First-principles data

- MnNiAs (space group P-62m): r2SCAN meta-GGA lowest antisite pair formation energy 0.87 eV
- Nb3Mo2Ru (space group Cmmm): r2SCAN meta-GGA ρ<sub>calc</sub> 9.66 g cm⁻³, energy relative to competing phases 3 meV atom⁻¹, E<sub>coh</sub> per atom 6.38 eV atom⁻¹, N(E<sub>F</sub>) 0.57 per eV per atom
- orthorhombic Ba<sub>3</sub>PdAs<sub>2</sub> (space group Pnma, no. 62): r2SCAN+rVV10 shear modulus 20 GPa, tensile modulus 50 GPa
- triclinic LuTi<sub>8</sub>Nb<sub>8</sub>Sb<sub>7</sub>O<sub>48</sub> (space group P1, no. 1): r2SCANh theoretical E<sub>g</sub>^SOC 3.31 eV, ρ<sub>calc</sub> 5.54 g cm⁻³, energy relative to competing phases 23 meV atom⁻¹
- D019 Co3Pt (space group P63/mmc): r2SCAN meta-GGA net spin moment 1.51 μ_B/atom
- Zn5SeS4 (space group I-4m2): a calculation of effective masses (r2SCAN on HSE06's structure, without spin-orbit coupling) VB1–VB2 splitting at the VBM 0.00 eV
- tetragonal Hg<sub>6</sub>Tl (space group P4/mmm, no. 123): r2SCAN+rVV10 bulk modulus B 28 GPa
- orthorhombic In<sub>2</sub>Te<sub>2</sub>S (space group Imm2, no. 44): r2SCAN meta-GGA bulk modulus B 20 GPa
- trigonal Th<sub>2</sub>AsON (space group P3m1, no. 156): r2SCAN meta-GGA net spin moment 0.00 μ_B/atom
- orthorhombic Rb<sub>3</sub>GaSb<sub>2</sub> (space group Ibam, no. 72): HSE06 with spin-orbit coupling theoretical band gap E<sub>g</sub> 0.98 eV
- SrPd4Te2 (space group P42/mnm), (210) surface: r2SCAN meta-GGA surface energy γ 0.71 J m-2
- trigonal TaCo<sub>3</sub>Ga<sub>2</sub> (space group P-3m1, no. 164): r2SCAN meta-GGA mean atomic volume 12.5 A^3/atom
- Lu3Th (space group P63/mmc): r2SCAN meta-GGA (remark: the magnetic order is undecided) net spin moment 0.23 μ_B/atom
- tetragonal La<sub>4</sub>CoBi<sub>2</sub>(001) surface (space group I4/mmm, no. 139): r2SCAN meta-GGA (remark: on (001), N next to La, H to Bi and La) DFT-r2SCAN reaction barrier for NH<sub>3</sub> dissociation from the adsorbed molecular precursor 1.42 eV, activation barrier E<sub>a</sub> for dissociative adsorption of NH<sub>3</sub>(g) calculated with the r2SCAN functional 0.78 eV, transition-state energy E<sub>TS</sub> for dissociative adsorption of NH<sub>3</sub> (r²SCAN) 0.782 eV
- monoclinic Cu<sub>8</sub>Ga<sub>7</sub>SiO<sub>16</sub> (space group C2/m, no. 12): r2SCANh ρ<sub>calc</sub> 6.19 g cm⁻³, energy relative to competing phases 97 meV atom⁻¹
- orthorhombic Cd<sub>4</sub>Te<sub>3</sub>Se(122) surface (space group Pmm2, no. 25): r2SCAN meta-GGA surface energy γ 0.28 J m-2
- α-Ga<sub>4</sub>GeO<sub>8</sub>(20-1) surface (space group C2/m, no. 12): r2SCAN meta-GGA surface energy γ 0.90 J m-2
- monoclinic iridium dinitride (space group P2<sub>1</sub>/c, no. 14), interstitial nickel (Ni<sub>i</sub>): r2SCAN, against HSE06's band edges donor level below the CBM 0.12 eV, energy of the defect's acceptor level (E<sub>VBM</sub> = 0) 1.03 eV, ionization energy of the deepest defect level, measured from the nearer band edge 0.39 eV
- orthorhombic WMoO<sub>6</sub> (space group Amm2, no. 38), antimony atom occupying a molybdenum lattice site (SbMo): the study of a defect (r2SCAN, against HSE06's band edges, with one trapped carrier's self-interaction removed) defect formation energy E<sub>f</sub> (E<sub>F</sub> at midgap, most favorable chemical potentials) 1.97 eV
- rhombohedral LiBiS<sub>2</sub> (space group R-3m, no. 166): r2SCAN+rVV10 net spin moment 0.00 μ_B/atom
- triclinic W<sub>7</sub>Sb(P<sub>2</sub>O<sub>7</sub>)<sub>8</sub> (space group P-1, no. 2): r2SCAN+U theoretical smallest direct gap 0.86 eV
- rhombohedral Y<sub>4</sub>AlSe<sub>2</sub> (space group R-3m, no. 166): r2SCAN meta-GGA (remark: the magnetic order is undecided) largest atom-resolved magnetic moment 0.24 Bohr magnetons, magnetization 0.00 T, abs(P(E<sub>F</sub>)) 0.00 %, energy of the lowest non-ferromagnetic order relative to the ferromagnetic state 0.0 meV per magnetic atom
- rhombohedral MnFe<sub>14</sub>Co (space group R3m, no. 160): r2SCAN meta-GGA shear modulus 67 GPa, tensile modulus 177 GPa
- CsBSe3 (space group P21/c): r2SCAN meta-GGA electronic part of the relative permittivity at the r²SCAN level 4.33